First-principles data

Q: What does transition-state theory on rev-vdW-DF2//r²SCAN+rVV10 give for the reaction H* + H* → H2(g) (recombinative desorption) at the two atoms of one dimer (Ga-H and P-H) on otherwise clean (2×4)-reconstructed (001) surface of GaP with mixed dimers (surface cell area 2.36 nm²) (remark: r2SCAN+rVV10 missed its lab check on barriers; a higher saddle may lie on the way; the surface rearranged as it relaxed)?
A: The log₁₀ of the first-order rate constant for barrier crossing at 400 °C, in s⁻¹ is 3.8, the log₁₀ of the first-order rate constant for barrier crossing at 550 °C, in s⁻¹ is 5.5 and the log₁₀ of the first-order rate constant for barrier crossing at 700 °C, in s⁻¹ is 6.7.